DFT results

EAM (force field) predicts that TaW (Pm-3m) has an alloy formation energy referenced to the Im-3m phases of tungsten and tantalum of 8.893 meV per atom.